Relaxed structures from a DFT study of one N2 molecule in amorphous TiO2

They can include metastable forms, forms that only their symmetry keeps from distorting, and reference structures, such as a clean host or a free molecule. Many lattices were held, and may come from another functional. Learned potentials proposed many of the starting structures, and made any amorphous part.

A cell of the film with one added N2 (2 N, 72 O and 36 Ti atoms), relaxed in r2SCAN+rVV10:
110
Lattice="10.7919 -0.0655 -0.2693 -0.0672 10.9667 -0.2822 -0.2748 -0.2858 10.7165" pbc="T T T"
Ti 10.357 5.831 -0.362
O 9.634 9.579 -0.329
O 10.639 1.559 -0.216
Ti 3.353 6.911 -0.16
O 7.004 10.367 -0.151
O 0.023 4.201 -0.104
O 8.424 5.476 0.042
Ti 3.139 10.15 -0.015
O 1.498 10.751 0.043
Ti 7.204 3.372 0.125
Ti 6.63 6.636 0.148
O 1.365 6.622 0.224
O 2.645 2.672 0.309
Ti 4.144 3.687 0.448
O 6.003 4.904 0.397
Ti 10.603 10.84 0.51
O 5.192 7.704 0.728
O 4.244 0.628 0.779
O 6.749 1.681 0.893
Ti 0.96 2.955 0.863
O 10.289 6.209 1.547
O 9.137 0.737 1.661
O 3.304 6.672 1.708
O 3.175 9.355 1.657
O 8.116 3.566 1.75
O 7.538 7.026 1.796
Ti 7.384 -0.017 2.003
O 1.721 4.434 2.029
Ti 8.71 5.413 2.008
Ti 1.546 6.36 2.135
O 4.573 3.665 2.239
O 5.857 9.916 2.328
Ti 4.85 8.466 2.442
O 0.401 10.21 2.455
O 0.394 2.382 2.562
O 8.344 9.619 2.812
Ti 9.116 2.268 2.902
O 9.868 4.138 3.122
O 1.369 7.869 3.174
O 7.343 1.36 3.261
Ti 2.189 9.639 3.314
Ti 7.82 7.822 3.636
Ti 1.088 3.909 3.716
Ti 10.018 9.971 3.687
O 5.78 7.479 3.777
O 8.34 5.945 3.876
Ti 4.475 3.872 3.994
O 9.754 8.093 4.021
O 3.68 8.686 4.018
O 2.857 0.328 4.145
O 9.976 0.931 4.078
O 0.982 5.714 4.069
O 3.811 5.622 4.231
O 2.666 3.174 4.492
O 4.918 2.081 4.66
O 8.541 2.813 4.763
O 6.099 4.326 4.854
O 0.98 9.555 4.858
Ti 6.755 1.839 5.013
Ti 9.423 4.711 4.965
Ti 0.663 7.473 4.983
Ti 4.215 7.112 5.073
O 7.553 8.518 5.303
Ti 3.062 1.51 5.423
O 0.179 3.542 5.486
Ti 10.328 1.82 5.695
O 2.398 7.301 5.724
O 9.644 10.378 5.703
O 7.025 0.249 5.801
O 10.267 6.236 5.76
O 1.28 1.142 6.232
Ti 7.943 9.903 6.405
O 8.466 4.732 6.516
Ti 6.575 4.677 6.603
O 4.897 5.949 6.646
O 6.586 2.678 6.734
O 4.121 0.854 6.81
O 4.328 8.305 6.922
Ti 0.722 10.336 6.892
O 7.171 6.524 7.149
O 0.582 8.334 7.094
O 9.484 2.1 7.249
Ti 9.098 6.754 7.19
O 3.69 3.36 7.335
O 2.525 9.914 7.404
Ti 4.514 10.215 7.514
Ti 2.307 7.968 7.569
O 8.805 8.507 7.652
O 6.369 9.261 7.709
Ti 5.2 2.395 7.919
Ti 5.785 7.44 7.92
N 0.794 4.057 8.036
Ti 3.914 5.042 8.113
O 2.501 6.163 8.061
O 5.793 4.251 8.313
N 1.265 3.125 8.422
O 8.275 -0.107 8.534
O 0.095 0.148 8.53
O 5.734 0.678 8.528
O 9.814 6.189 8.675
Ti 9.345 1.302 8.855
O 4.819 6.512 9.223
Ti 7.888 9.228 9.306
O 4.287 9.916 9.276
O 7.082 7.539 9.538
O 8.013 2.485 9.576
O 2.578 8.17 9.651
O 4.989 2.45 9.976
O 3.274 4.764 10.071
Ti 5.397 0.466 10.405

A cell of the film with one added N2 (2 N, 72 O and 36 Ti atoms), relaxed in r2SCAN+rVV10:
110
Lattice="10.4854 0.1051 0.0141 0.1136 10.9797 0.2415 0.0164 0.2388 10.7109" pbc="T T T"
Ti 5.438 0.38 0.217
O 10.32 3.53 0.24
O 5.775 7.91 0.248
O 4.706 3.204 0.639
O 0.176 7.027 0.56
N 8.164 5.784 0.729
O 2.345 4.035 0.867
Ti 2.486 10.589 0.869
O 3.712 0.928 0.986
Ti 7.328 9.045 0.963
Ti 3.955 4.992 1.186
O 3.527 6.744 1.198
O 6.565 1.305 1.291
Ti 9.938 10.914 1.424
Ti 4.58 8.178 1.654
O 9.665 1.586 1.783
Ti 6.579 3.23 1.808
O 5.708 9.909 1.823
O 0.168 5.118 2.025
O 8.227 10.416 1.956
O 2.975 9.202 2.148
Ti 9.939 3.38 2.19
O 8.152 7.806 2.165
O 1.204 0.067 2.274
O 5.576 4.823 2.301
Ti 10.12 7.084 2.415
O 8.225 3.719 2.51
O 10.414 9.078 2.529
O 5.555 7.369 2.97
Ti 6.824 0.308 3.051
O 3.207 4.991 3.283
O 6.191 2.248 3.376
O 1.353 7.198 3.432
Ti 1.462 9.215 3.483
O 0.622 2.747 3.625
Ti 1.899 1.341 3.735
O 3.462 2.141 3.735
O 9.038 6.333 3.776
Ti 5.015 5.652 3.939
Ti 7.384 7.581 3.887
O 6.991 9.369 4.131
O 8.185 0.646 4.17
O 5.319 0.217 4.405
Ti 2.167 5.886 4.458
O 2.448 10.532 4.619
Ti 4.993 2.18 4.822
O 0.489 5.041 4.798
O 6.474 6.203 4.942
O 3.784 6.783 4.856
O 5.187 4.135 5.181
O 0.633 9.027 5.237
O 8.472 7.822 5.463
O 1.515 1.492 5.596
Ti 9.456 6.098 5.643
Ti 0.548 3.331 5.703
Ti 6.131 9.906 5.782
O 6.698 1.814 5.911
O 9.423 2.576 5.906
Ti 8.478 1.061 5.988
O 5.167 8.495 5.959
O 2.269 3.713 6.323
Ti 1.603 10.566 6.314
O 8.1 5.093 6.431
Ti 9.591 9.016 6.41
O 10.232 10.948 6.529
O 4.274 1.854 6.56
Ti 6.205 5.024 6.61
O 2.211 6.395 6.567
O 7.865 9.977 6.608
Ti 3.763 7.504 6.72
O 10.176 7.258 6.915
O 2.775 9.108 6.941
O 10.4 4.821 7.107
O 5.025 6.183 7.361
Ti 2.588 2.31 7.451
Ti 5.976 1.551 7.623
O 2.433 0.285 7.662
O 5.96 3.478 7.728
O 5.396 10.621 7.675
O 7.716 0.825 7.912
Ti 1.041 6.164 8.004
O 0.82 2.303 8.108
Ti 8.8 4.83 8.285
O 9.633 9.33 8.313
Ti 3.829 9.95 8.408
O 6.978 8.295 8.519
O 6.961 5.445 8.605
O 4.271 8.09 8.592
O 8.879 3.186 8.806
Ti 7.869 9.922 8.754
O 1.278 7.844 8.856
O 3.332 3.029 9.003
Ti 5.809 7.084 9.166
O 9.883 5.888 9.34
O 1.856 5.385 9.423
O 5.537 1.811 9.485
Ti 10.306 2.276 9.643
Ti 5.747 3.91 9.633
Ti 0.117 8.645 9.921
O 9.505 0.746 10.121
O 4.921 5.577 10.184
O 6.761 10.489 10.211
O 3.788 10.286 10.254
O 8.73 9.089 10.479
O 1.544 1.559 10.631
O 7.119 3.758 10.719
N 7.5 6.471 10.686
Ti 3.003 2.725 10.756
Ti 0.641 5.368 10.809
O 0.969 9.962 10.861

A cell of the film with one added N2 (2 N, 72 O and 36 Ti atoms), relaxed in r2SCAN+rVV10:
110
Lattice="10.4854 0.1051 0.0141 0.1136 10.9797 0.2415 0.0164 0.2388 10.7109" pbc="T T T"
Ti 5.285 0.277 0.209
Ti 0.86 5.279 0.157
O 5.853 7.767 0.334
Ti 2.511 2.501 0.522
O 0.588 7.054 0.714
Ti 2.389 10.499 0.742
O 4.404 3.125 0.793
O 9.627 1.496 1.013
O 2.341 4.408 0.982
Ti 4.058 5.085 1.035
Ti 7.316 8.938 1.026
O 3.431 0.888 1.169
Ti 9.861 10.625 1.156
O 6.369 1.234 1.304
O 3.552 6.751 1.458
Ti 6.424 3.183 1.63
Ti 9.991 3.242 1.673
O 8.181 3.553 1.668
Ti 4.584 8.196 1.78
O 5.644 9.841 1.823
O 10.314 5.153 1.886
O 8.192 10.383 1.98
O 2.918 9.149 2.086
O 1.277 2.468 2.225
O 8.104 7.582 2.163
O 5.554 4.858 2.264
O 1.076 10.845 2.345
Ti 10.061 7.018 2.449
O 10.293 8.929 2.46
Ti 6.903 0.355 3.081
O 5.589 7.439 3.091
O 6.301 2.339 3.374
Ti 1.386 9.161 3.372
Ti 2.015 1.264 3.463
O 1.254 7.114 3.511
O 3.16 4.877 3.573
O 3.562 2.095 3.809
N 9.09 3.486 3.794
Ti 4.932 5.677 3.893
O 9.135 6.424 3.978
Ti 7.413 7.557 3.994
O 7.146 9.395 4.147
O 8.286 0.753 4.178
O 5.447 0.236 4.41
N 8.263 3.875 4.425
O 2.493 10.492 4.397
Ti 2.127 5.861 4.607
Ti 5.061 2.224 4.799
O 3.761 6.882 4.796
O 6.548 6.067 4.863
O 1.211 1.5 5.1
O 0.509 4.864 5.064
O 0.548 9.226 5.117
O 5.14 4.155 5.185
O 8.362 7.781 5.72
Ti 9.459 6.123 5.832
Ti 6.219 9.902 5.807
O 6.743 1.917 5.938
O 5.386 8.401 5.908
Ti 8.484 1.063 6.044
Ti 1.567 10.683 6.088
O 9.431 2.549 6.231
Ti 0.521 3.382 6.365
Ti 6.208 4.992 6.528
Ti 9.603 9.048 6.451
O 4.308 1.923 6.631
O 2.342 3.519 6.552
O 2.434 6.284 6.645
O 7.926 10.082 6.638
O 10.488 7.344 6.678
Ti 3.884 7.563 6.664
O 2.891 9.157 6.718
O 10.261 10.942 6.692
O 8.069 5.288 6.862
O 10.397 4.962 7.434
O 5.295 6.236 7.377
O 2.396 0.333 7.495
Ti 5.925 1.632 7.607
O 5.357 10.639 7.561
Ti 2.686 2.252 7.777
O 5.924 3.617 7.857
O 7.652 0.907 7.959
Ti 1.2 6.295 8.037
O 0.766 2.329 8.064
O 9.571 9.09 8.343
Ti 3.814 9.963 8.283
O 4.293 8.153 8.499
Ti 8.768 5.106 8.698
O 6.969 8.582 8.664
O 1.451 8.005 8.776
Ti 8.048 10.143 8.919
O 8.878 3.357 9.108
Ti 5.951 7.251 9.229
O 3.156 3.084 9.348
O 7.287 5.966 9.28
O 5.23 1.632 9.4
O 2.003 5.503 9.387
O 10.019 6.342 9.475
Ti 10.153 2.116 9.622
Ti 5.16 3.719 9.623
O 9.382 0.453 9.701
Ti 0.122 8.369 9.89
O 4.743 5.546 10.06
O 3.773 10.318 10.194
O 6.774 10.506 10.327
O 1.486 1.356 10.406
O 6.654 3.615 10.491
O 0.309 3.654 10.677
O 8.849 9.144 10.686
O 0.871 9.826 10.766

A cell of the film with one added N2 (2 N, 72 O and 36 Ti atoms), relaxed in r2SCAN+rVV10:
110
Lattice="10.4854 0.1051 0.0141 0.1136 10.9797 0.2415 0.0164 0.2388 10.7109" pbc="T T T"
Ti 2.953 2.481 0.068
Ti 5.378 0.321 0.203
O 9.092 8.676 0.349
O 5.653 7.519 0.384
Ti 7.096 8.738 0.488
O 4.709 3.148 0.657
O 0.711 7.005 0.707
Ti 2.416 10.563 0.842
O 9.597 1.338 0.936
O 2.37 4.048 0.887
O 3.659 0.901 0.995
O 9.226 5.668 1.049
Ti 3.98 4.971 1.219
O 6.474 1.179 1.317
O 3.451 6.681 1.269
Ti 9.862 10.383 1.358
O 5.649 9.689 1.533
Ti 9.809 2.912 1.754
Ti 6.58 3.166 1.818
Ti 4.474 8.097 1.809
Ti 9.432 7.188 1.863
O 8.209 10.342 2
O 7.621 7.74 2.095
O 2.968 9.207 2.106
O 5.699 4.811 2.242
N 0.441 4.637 2.391
O 1.189 10.917 2.392
O 8.258 3.406 2.49
O 10.41 8.907 2.582
O 0.55 2.383 3.01
N 1.009 5.358 3.022
Ti 6.926 0.241 3.051
O 5.347 7.367 3.237
O 6.18 2.166 3.372
O 3.388 4.992 3.358
Ti 1.442 9.167 3.543
Ti 1.857 1.294 3.667
O 3.415 2.157 3.741
O 9.113 6.632 3.693
Ti 5.115 5.471 3.937
Ti 7.253 7.647 3.93
O 2.053 7.474 4.036
O 8.309 0.684 4.114
O 7.005 9.46 4.149
O 5.252 0.158 4.4
O 2.429 10.522 4.556
Ti 4.972 2.069 4.74
Ti 2.317 5.886 4.739
O 6.776 6.005 4.842
O 5.364 4 5.178
O 0.434 5.069 5.16
O 0.482 9.234 5.249
O 4.104 6.329 5.254
O 1.348 1.473 5.458
Ti 9.287 6.237 5.547
O 8.325 7.901 5.582
O 9.359 2.711 5.817
Ti 8.522 1.143 5.913
O 6.656 1.666 5.862
O 5.369 8.435 5.927
Ti 6.139 9.99 5.886
Ti 0.438 3.461 6.303
Ti 1.552 10.633 6.268
O 2.297 3.658 6.357
Ti 6.296 4.998 6.522
Ti 9.536 9.044 6.511
O 4.29 1.923 6.596
O 2.339 6.44 6.677
O 10.271 7.262 6.719
O 7.863 10.077 6.74
O 8.167 5.241 6.779
Ti 3.947 7.533 6.774
O 2.925 9.14 6.806
O 10.165 10.999 6.762
Ti 2.655 2.297 7.515
O 5.372 6.215 7.457
O 2.408 0.315 7.602
Ti 5.929 1.669 7.599
O 10.481 4.827 7.581
O 5.371 10.667 7.657
O 6.098 3.576 7.797
O 7.758 1.12 7.865
O 0.758 2.325 8.001
Ti 1.096 6.314 8.015
O 9.583 9.109 8.421
Ti 3.819 9.959 8.365
Ti 8.822 4.986 8.625
O 4.416 8.125 8.556
O 1.501 7.988 8.753
O 8.91 3.224 8.892
Ti 8.284 10.48 8.851
O 3.334 3.072 9.026
O 7.126 5.542 9.173
Ti 5.883 7.03 9.304
O 7.192 8.293 9.328
O 1.841 5.429 9.412
O 9.963 6.402 9.366
O 5.506 1.769 9.465
O 9.473 0.402 9.571
Ti 10.235 2.125 9.605
Ti 5.783 3.909 9.72
Ti 0.243 8.404 9.934
O 4.835 5.506 10.177
O 3.774 10.322 10.181
O 6.965 10.593 10.189
O 1.561 1.52 10.466
Ti 0.628 5.483 10.748
O 7.16 3.627 10.779
O 10.455 3.79 10.761
O 0.981 9.877 10.777

A cell of the film with one added N2 (2 N, 72 O and 36 Ti atoms), relaxed in r2SCAN+rVV10:
110
Lattice="10.4854 0.1051 0.0141 0.1136 10.9797 0.2415 0.0164 0.2388 10.7109" pbc="T T T"
Ti 5.455 0.391 0.167
O 10.415 3.559 0.174
O 5.934 7.82 0.309
O 4.65 3.287 0.649
O 2.419 4.456 0.583
O 0.385 7.004 0.663
O 3.709 0.988 0.9
Ti 2.475 10.654 0.865
Ti 4.034 5.234 1.003
Ti 7.384 8.969 0.962
O 9.576 1.535 1.067
O 3.533 6.948 1.157
Ti 9.867 10.707 1.175
O 6.533 1.305 1.296
Ti 4.597 8.31 1.707
Ti 6.448 3.265 1.82
O 5.744 9.916 1.812
O 10.413 5.136 2
O 8.227 10.383 1.985
N 2.15 2.907 2.112
Ti 9.762 3.195 2.054
O 8.139 7.609 2.122
O 2.987 9.288 2.192
O 5.559 4.944 2.252
Ti 10.064 6.981 2.431
O 10.368 9.003 2.447
O 1.179 10.998 2.385
O 8.108 3.608 2.509
Ti 6.776 0.298 3.04
N 1.791 3.511 2.991
O 5.517 7.477 3.032
O 3.193 5.152 3.303
O 6.033 2.235 3.351
O 10.493 2.271 3.445
Ti 1.357 9.18 3.438
O 1.271 7.163 3.517
Ti 1.657 1.268 3.775
Ti 4.946 5.733 3.873
O 9.073 6.365 3.911
Ti 7.398 7.556 3.927
O 3.366 1.915 3.978
O 8.132 0.708 4.145
O 7.063 9.369 4.142
O 5.343 0.18 4.457
Ti 2.115 5.912 4.581
O 2.279 10.533 4.579
Ti 4.923 2.145 4.827
O 6.533 6.097 4.827
O 3.765 6.868 4.867
O 0.493 4.951 5.007
O 5.064 4.156 5.12
O 0.479 9.102 5.18
O 1.369 1.492 5.611
O 8.343 7.79 5.617
Ti 9.388 6.088 5.761
Ti 6.2 9.896 5.826
Ti 8.445 1.119 5.943
O 6.682 1.902 5.917
O 9.339 2.656 5.925
O 5.282 8.456 5.978
Ti 0.445 3.383 6.261
Ti 1.529 10.609 6.349
O 2.302 3.655 6.415
Ti 9.554 9.017 6.435
Ti 6.121 4.979 6.464
O 2.316 6.353 6.603
O 10.185 10.971 6.635
O 4.293 1.915 6.664
O 7.985 5.26 6.721
Ti 3.824 7.548 6.727
O 7.901 10.055 6.678
O 10.305 7.29 6.801
O 2.804 9.138 6.884
O 10.249 4.914 7.305
O 5.168 6.197 7.318
Ti 2.633 2.298 7.542
Ti 5.973 1.645 7.634
O 2.387 0.307 7.685
O 5.379 10.682 7.661
O 6.065 3.621 7.813
O 7.719 0.94 7.903
O 0.733 2.421 8.043
Ti 1.08 6.222 7.983
O 9.728 9.195 8.359
Ti 3.85 9.985 8.404
O 4.36 8.158 8.546
Ti 8.685 4.998 8.57
O 7.139 8.472 8.682
O 8.848 3.26 8.931
O 1.493 7.775 8.922
Ti 8.15 10.187 8.876
O 3.41 3.051 9.043
O 7.041 5.688 9.114
O 1.614 5.057 9.167
Ti 5.96 7.28 9.207
O 5.606 1.862 9.499
O 9.818 6.179 9.451
O 9.458 0.522 9.716
Ti 10.176 2.217 9.663
Ti 5.739 4.02 9.682
Ti 0.236 8.508 9.946
O 4.811 5.672 10.063
O 6.867 10.507 10.249
O 3.861 10.286 10.265
O 1.572 1.561 10.485
O 8.962 9.225 10.69
Ti 2.936 2.83 10.76
O 7.086 3.831 10.796
Ti 0.641 5.388 10.767
O 1.035 9.925 10.777

A cell of the film with one added N2 (2 N, 72 O and 36 Ti atoms), relaxed in r2SCAN+rVV10:
110
Lattice="10.5859 0.2102 0.2485 0.2099 10.8415 0.0935 0.2492 0.0987 10.7873" pbc="T T T"
O 7.513 3.664 0.27
Ti 4.139 8.354 0.508
O 10.255 9.67 0.537
O 6.802 1.192 0.63
O 1.632 4.864 0.68
Ti 5.758 2.687 0.786
O 4.364 4.417 0.761
O 0.293 6.925 0.798
Ti 3.331 0.372 0.866
Ti 6.701 10.252 0.889
O 9.513 4.663 0.977
O 3.295 6.815 1.117
O 1.393 0.168 1.292
O 7.31 6.282 1.321
O 4.256 1.789 1.435
O 9.66 1.871 1.434
O 5.925 8.235 1.384
Ti 1.666 6.213 1.98
Ti 7.967 4.616 2.092
Ti 10.31 8.679 2.1
O 6.185 3.794 2.277
O 3.735 9.843 2.324
Ti 0.229 1.12 2.451
O 1.538 2.414 2.572
Ti 4.558 4.846 2.609
O 1.538 8.182 2.611
O 8.697 8.143 2.729
O 6.929 10.277 2.681
Ti 7.01 7.44 2.916
O 2.674 4.949 3.068
O 10.293 10.268 3.109
O 8.595 3.471 3.309
O 0.192 6.143 3.275
O 5.108 6.394 3.394
Ti 2.501 9.435 3.583
O 7.654 5.841 3.752
Ti 2.451 3.18 3.891
O 4.397 3.512 3.954
O 1.411 0.098 4.177
O 6.722 1.424 4.337
O 9.754 1.483 4.358
O 6.306 8.383 4.401
Ti 6.795 10.227 4.455
O 3.564 8.626 4.813
O 3.241 1.713 4.94
Ti 8.236 2.528 4.856
Ti 10.147 10.498 4.993
Ti 5.175 2.186 5.12
Ti 10.496 7.026 5.129
Ti 4.712 7.158 5.146
O 1.164 3.04 5.157
O 0.508 8.582 5.163
O 8.458 9.997 5.15
O 6.646 3.671 5.281
O 5.281 10.805 5.49
Ti 7.559 5.208 5.584
O 9.145 4.101 5.809
O 3.593 5.912 5.773
O 0.944 5.753 5.88
Ti 1.64 1.254 5.981
O 8.896 6.753 6.038
O 6.126 6.306 6.133
O 8.268 1.684 6.619
O 2.558 10.266 6.644
Ti 4.336 9.829 6.749
O 10.781 11.085 6.747
Ti 10.772 4.347 6.819
O 5.106 2.396 6.932
O 4.893 8.11 7.058
Ti 1.107 9.033 7.092
O 0.305 2.314 7.289
O 2.158 7.669 7.261
N 7.072 9.816 7.331
Ti 2.607 5.852 7.355
O 2.668 1.768 7.469
O 1.868 4.174 7.512
O 7.413 5.117 7.669
Ti 9.37 1.394 7.934
O 9.956 8.381 7.863
Ti 5.83 6.597 8.036
Ti 8.949 6.785 7.987
N 6.989 10.541 8.174
O 4.637 10.883 8.215
O 10 5.306 8.264
Ti 4.339 1.807 8.446
O 4.2 5.696 8.47
O 7.351 7.603 8.515
Ti 1.604 2.514 8.888
O 0.979 9.517 8.891
O 9.164 10.743 9.012
O 8.702 2.818 9.064
Ti 7.183 3.999 9.193
O 1.823 6.048 9.285
O 5.789 2.823 9.549
O 3.239 3.406 9.491
O 0.298 1.276 9.572
Ti 9.683 9.18 9.649
O 0.525 3.723 9.789
O 6.533 5.645 9.823
O 5.299 7.77 9.88
O 2.782 1.078 9.953
O 9.339 7.089 9.962
Ti 3.341 5.032 10.266
Ti 1.518 10.557 10.343
Ti 10.884 5.881 10.495
Ti 7.09 7.365 10.589
O 7.981 9.152 10.654
O 2.947 9.399 10.663
Ti 9.645 3.034 10.783
O 5.254 10.421 10.962

A cell of the film with one added N2 (2 N, 72 O and 36 Ti atoms), relaxed in r2SCAN+rVV10:
110
Lattice="10.5859 0.2102 0.2485 0.2099 10.8415 0.0935 0.2492 0.0987 10.7873" pbc="T T T"
O 7.582 3.642 0.245
O 4.919 10.222 0.302
O 6.753 1.199 0.41
Ti 4.166 8.272 0.365
Ti 5.745 2.772 0.635
O 4.402 4.377 0.7
O 1.601 4.806 0.651
O 10.158 9.588 0.671
O 0.262 6.843 0.771
O 3.268 6.67 0.88
Ti 6.686 10.312 0.877
Ti 3.325 0.367 0.982
O 9.563 4.572 1.003
O 4.308 1.812 1.293
O 7.366 6.224 1.289
O 5.847 8.104 1.353
O 9.736 1.751 1.498
O 1.625 10.771 1.68
Ti 1.68 6.215 1.93
Ti 8.002 4.546 2.1
O 6.214 3.743 2.197
Ti 10.285 8.514 2.21
Ti 4.535 4.731 2.545
O 1.736 8.124 2.474
Ti 0.237 1.047 2.583
O 1.578 2.321 2.627
O 3.83 10.136 2.632
O 6.956 10.343 2.645
O 8.6 8.147 2.688
Ti 6.949 7.38 2.862
O 2.611 4.927 3.032
O 8.607 3.421 3.345
O 5.1 6.296 3.312
O 10.404 10.048 3.314
O 10.74 6.637 3.511
Ti 2.385 9.55 3.463
O 7.67 5.801 3.722
O 4.36 3.381 3.766
Ti 2.453 3.172 3.924
O 6.256 8.344 4.302
O 1.388 0.118 4.364
O 9.676 1.354 4.372
Ti 6.794 10.225 4.44
O 6.702 1.389 4.462
O 3.471 8.618 4.794
Ti 8.198 2.462 4.911
Ti 4.719 7.036 5.029
O 3.266 1.719 5.058
O 1.16 3.013 5.218
Ti 10.507 7.042 5.228
Ti 10.088 10.431 5.151
O 6.698 3.653 5.311
O 0.536 8.548 5.305
O 8.378 9.917 5.302
Ti 5.178 2.313 5.352
Ti 7.637 5.211 5.531
O 5.261 10.563 5.453
O 3.421 6.014 5.63
O 9.185 4.118 5.867
O 0.869 5.714 5.994
O 6.06 6.161 6.039
O 8.86 6.796 6.037
Ti 1.73 1.243 6.074
Ti 4.136 9.498 6.329
O 4.379 3.778 6.442
O 8.371 1.673 6.65
Ti 10.801 4.232 6.932
O 4.951 7.997 6.925
O 2.588 10.301 6.874
O 10.779 10.989 6.86
O 5.45 1.726 7.041
Ti 1.122 9.007 7.23
Ti 2.623 5.839 7.314
O 2.282 7.705 7.332
O 0.418 2.193 7.375
O 2.848 1.774 7.611
O 1.883 4.172 7.553
O 7.455 5.194 7.62
Ti 4.39 2.914 7.938
O 10.042 8.274 7.939
Ti 9.396 1.255 8.009
Ti 5.883 6.583 7.962
Ti 8.933 6.768 7.998
N 5.345 10.25 8.155
O 9.954 5.256 8.44
O 4.213 5.653 8.429
O 7.35 7.683 8.394
N 6.229 10.489 8.78
O 8.98 10.57 8.895
Ti 1.697 2.323 9.026
O 0.913 9.475 9.029
O 8.766 2.744 9.07
Ti 7.393 4.073 9.157
O 1.789 6.019 9.266
O 5.874 3.13 9.355
O 3.228 3.425 9.56
O 5.285 7.777 9.744
Ti 9.624 9.123 9.714
O 0.564 3.576 9.83
O 6.614 5.706 9.775
O 10.769 1.341 9.853
O 9.217 7.09 9.996
O 2.548 1.029 10.219
Ti 3.294 5.13 10.294
Ti 10.854 5.764 10.459
Ti 1.422 10.461 10.543
Ti 7.15 7.326 10.589
O 7.937 9.142 10.712
O 2.904 9.353 10.742
Ti 9.686 2.904 10.809

A cell of the film with one added N2 (2 N, 72 O and 36 Ti atoms), relaxed in r2SCAN+rVV10:
110
Lattice="10.5859 0.2102 0.2485 0.2099 10.8415 0.0935 0.2492 0.0987 10.7873" pbc="T T T"
O 7.646 3.583 0.275
O 10.171 9.624 0.52
O 4.945 10.307 0.543
Ti 4.124 8.531 0.606
O 4.376 4.786 0.739
O 1.712 4.91 0.701
Ti 6.01 2.48 0.825
O 7.024 1.012 0.857
O 9.567 4.721 0.931
O 0.363 6.968 1.011
O 1.262 0.05 1.178
Ti 3.246 0.555 1.164
Ti 6.703 10.111 1.301
O 9.919 1.996 1.408
O 7.553 6.406 1.373
O 4.413 1.944 1.463
O 3.29 7.049 1.481
O 5.94 8.176 1.529
Ti 7.955 4.62 2.029
Ti 1.861 6.237 2.06
O 6.191 3.873 2.153
Ti 10.067 8.757 2.16
O 8.172 9.103 2.305
Ti 0.348 1.094 2.444
O 3.325 9.72 2.358
O 2.114 1.88 2.468
Ti 4.643 4.898 2.608
N 0.26 4.656 2.828
N 0.173 3.553 2.938
O 2.798 4.78 3.045
Ti 7.28 7.484 2.974
O 6.061 10.502 2.961
O 8.418 3.324 3.174
O 1.263 7.708 3.189
O 10.555 10.204 3.233
O 9.328 7.449 3.438
O 5.184 6.392 3.45
Ti 2.801 2.928 3.83
O 7.659 5.715 3.783
Ti 2.309 9.262 3.78
O 4.59 3.538 4.046
O 9.792 1.491 4.274
O 1.517 0.087 4.392
O 6.728 1.423 4.486
O 6.476 8.314 4.456
Ti 6.722 10.195 4.592
Ti 8.255 2.557 4.839
O 3.584 8.557 4.8
Ti 10.376 7.323 4.939
O 3.532 1.608 5.041
O 1.448 2.914 5.024
O 0.783 5.671 5.099
Ti 4.779 7.166 5.143
O 8.49 10.03 5.175
Ti 10.134 10.637 5.151
Ti 5.335 2.318 5.303
O 0.507 8.741 5.303
O 6.753 3.686 5.421
O 9.228 4.094 5.637
Ti 7.665 5.292 5.612
O 3.635 5.964 5.792
O 5.508 10.584 5.891
Ti 1.796 1.2 6.019
O 8.911 6.867 6.02
Ti 0.321 4.265 6.23
O 6.178 6.298 6.181
O 8.408 1.649 6.561
O 10.689 0.305 6.763
O 2.717 10.153 6.853
O 0.395 2.428 7.111
O 5.176 2.455 7.141
O 1.945 7.512 7.205
O 4.894 8.043 7.218
Ti 1.135 9.054 7.162
Ti 4.506 9.819 7.175
O 1.99 4.306 7.299
Ti 2.815 5.909 7.457
O 2.753 1.651 7.594
O 7.547 5.148 7.715
O 10.206 5.465 7.826
O 9.849 8.559 7.846
Ti 9.45 1.468 7.938
Ti 9.069 6.884 7.986
Ti 5.963 6.591 8.073
O 4.37 5.606 8.523
O 5.022 10.891 8.545
Ti 4.439 1.815 8.642
Ti 1.575 2.73 8.65
O 7.394 7.648 8.557
O 0.861 9.609 8.896
O 8.814 2.953 9
O 8.988 10.91 8.997
Ti 7.244 4.033 9.221
O 2.006 6.114 9.347
O 0.446 1.433 9.463
O 3.237 3.333 9.47
O 0.532 3.942 9.619
Ti 9.528 9.342 9.642
O 5.886 2.773 9.696
O 6.683 5.647 9.892
O 9.601 7.088 9.891
O 5.277 7.748 10.033
O 2.997 0.958 10.193
Ti 3.39 4.985 10.24
Ti 1.669 10.558 10.286
Ti 0.438 5.821 10.375
O 2.91 9.218 10.49
O 7.864 9.141 10.602
Ti 9.795 3.134 10.719
Ti 7.028 7.442 10.666
